Q: What does r²SCAN give for wurtzite GaN with Mg on 8.33% of the cation sites and Ti on 8.33% of the cation sites ((0001) film at 0% biaxial strain, one quasi-random Ga40Mg4Ti4N48 cell, single domain) (remark: not checked against measurements)?
A: The piezoelectric constant e33 is 0.92 C/m², the piezoelectric constant e31 is -0.40 C/m², the piezoelectric constant e15 is -0.24 C/m² and the piezoelectric constant e31,f of a clamped film is -0.67 C/m².